First-principles data

| compound | symmetry | system | theory | remark | result |
|---|---|---|---|---|---|
| Ta3NbV2C6 | P4mm | neutral C vacancy (next to 1 Nb and 5 Ta), 48-atom cell, from the pure elements | DFT-LDA | doubtful: it includes the strain energy of another functional's geometry | formation energy 0.75 eV |
| intermetallic Pd5Sn7 | I4mm | neutral vacancy on the palladium sublattice (V_{Pd}) (5-fold site), 36-atom host supercell, Sn-rich regime | hybrid DFT (HSE06) | doubtful: it includes the strain energy of another functional's geometry | formation energy 0.38 eV |
| intermetallic Y2Au2Bi | P4/mbm | (100) surface plane, 7.9 Å thick | DFT (PBEsol) | - | specific surface energy 1.15 J m-2 |
| Nb2MoNi | P4/mmm | (110) surface, 9.1 Å film | HISS | doubtful | N(E) within ~0.2 eV of E_F 0.517 states/eV per atom |
| NaSrAs | F-43m | (110) surface, 10.1 Å film | hybrid DFT (HSE06) | - | electron affinity χ 2.44 eV |
| WNbSSe3 | Pmn21 | two-dimensional (2D) nanosheet, 2-layer-thick film | rVV10 | doubtful | work function 5.64 eV |
| Y4AgAl3 | P4/mmm | (110) surface, 12.6 Å film | PET-MAD-S 1.6 (machine-learned potential) | - | specific surface energy 1.17 J m-2 |
| MgRu2Ge2 | I4/mmm | (100) surface, 4.2 Å film | hybrid DFT (HSE06) | - | work function 4.53 eV |
| hafnium titanium carbide Hf3Ti4C7 | R-3m | - | DFT (r2SCAN) | - | E_form -1.04 eV per atom |
| zinc hafnium nitride ZnHfN2 | R-3m | (11-20) surface plane, 5.0 Å thick | DFT (PBEsol) | - | electron affinity χ 2.91 eV |
| zirconium cobalt germanide Zr4Co7Ge6 | Im-3m | iridium-on-cobalt substitution (Ir_{Co}) (6-fold site), 1 in every 14 substituted | DFT (r2SCAN) | - | N(E) within ~0.4 eV of E_F 0.504 states/eV per atom |
| Ta7Nb | I4/mmm | Zr substituting for Ta (site 1 of 3), 14.3% Zr | r2SCAN+rVV10+SOC | - | N(E) within ~0.4 eV of E_F 1.349 states/eV per atom |
| intermetallic TiNi7 | Fm-3m | neutral antisite titanium on the nickel sublattice (Ti_{Ni}) (next to 12 Ni), 32-atom host supercell, Ti-rich regime | DFT (PBEsol) | - | formation energy -2.71 eV |
| intermetallic Ag4AlGa | Pmc21 | - | revTPSS | - | N(E) within ~0.4 eV of E_F 0.279 states/eV per atom |
| yttrium scandium selenide YScSe2 | R3m | (11-20) surface plane, 7.6 Å thick | DFT (PBEsol) | - | specific surface energy 1.07 J m-2 |
| intermetallic Mo7Cr | R-3m | tungsten-on-chromium substitution (W_{Cr}), 1 in every 4 substituted | SevenNet-l3i5 (machine-learned potential) | - | substitutional energy -0.13 eV |
| intermetallic Zr2Ir3In2 | R-3m | - | SevenNet-0 (machine-learned potential) | - | Hill shear modulus 26.56 GPa; polycrystalline Young's modulus (Hill) 74.80 GPa; C11 186.2 GPa; C12 134.1 GPa; C13 103.2 GPa; C33 173.1 GPa |
| intermetallic VMo2 | P21/m | (001) surface plane, 14.9 Å thick | DFT (r2SCAN) | - | work function 4.07 eV |
| tungsten gallium aluminum germanide W3GaAl3Ge2 | C2 | (001) surface plane, 6.7 Å thick | hybrid DFT (HSE06) | - | work function 4.34 eV |
| MoN | P3m1 | Sb substituting for Mo, 1 in 18 | hybrid DFT (HSE06) | - | N(E) within ~0.4 eV of E_F 0.405 states/eV per atom |
| hafnium platinum sulfide Hf4PtS10 | C2/m | - | r2SCAN+D3(BJ) | - | volume 21.7 Å3/atom |
| intermetallic WNi4 | C2/m | platinum-on-nickel substitution (Pt_{Ni}), 1 in every 24 substituted | DFT (r2SCAN) | - | substitutional energy -0.28 eV |
| YHfSb | P4/nmm | - | DFT (PBEsol) | - | volume 24.2 Å3/atom |
| hafnium zirconium titanium nitride HfZrTiN3 | P2/m | neutral antisite zirconium on the titanium sublattice (Zr_{Ti}) (site 2 of 2), 24-atom supercell, elemental reference states | PET-OMat-S (machine-learned potential) | - | formation energy -0.05 eV |
| hafnium titanium nitride Hf3Ti4N7 | I4mm | - | OFR2 | - | N(E) within ~0.4 eV of E_F 0.403 states/eV per atom |
| Nb2Ta2As5P3 | Cm | neutral vacancy on the arsenic sublattice (V_{As}) (next to 2 Nb, 3 P and 1 Ta), 36-atom supercell, elemental reference states | hybrid DFT (HSE06) | - | formation energy 3.40 eV |
| YPdZnGe2 | I-4m2 | neutral Ge-on-Pd antisite, 25-atom cell, from the pure elements | hybrid DFT (HSE06) | doubtful: it includes the strain energy of another functional's geometry | formation energy 3.53 eV |
| BaPtAuBi2 | P21/m | (100) surface, 10.0 Å film | DFT (r2SCAN) | - | work function 3.64 eV |
| AlGaAsSb | Pmm2 | (100) surface plane, 10.5 Å thick | r2SCAN+D3(BJ)-ATM | - | specific surface energy 0.77 J m-2 |
| intermetallic Pd7In | Fm-3m | - | DFT-LDA | - | N(E) within ~0.4 eV of E_F 1.215 states/eV per atom |
| Nb2Hf3C3N2 | - | thin film exposing the (110) face, thickness t ≈ 9 Å (ordered-cell indices), B substitution at the outermost C sites | DFT (PBEsol) | - | work function 3.92 eV |
| intermetallic Nb2Fe3Al | P63/mmc | - | DFT (PBEsol) | - | volume 13.2 Å3/atom |